Simulation summary

| compound | system | functional | shortest interfacial Zr-O bond, adsorbate Zr to substrate O [Å] | shortest interfacial N-Zn bond, adsorbate N to substrate Zn [Å] | maximum adsorption-induced Zr–N bond length change [Å] | maximum adsorption-induced C–N bond length change [Å] |
|---|---|---|---|---|---|---|
| Zr(NEtMe)4 adsorbed on bare wurtzite ZnO(10-10) | molecularly adsorbed at 0.54 per nm² | r2SCAN+rVV10 | 2.09 | 1.97 | 0.328 | 0.032 |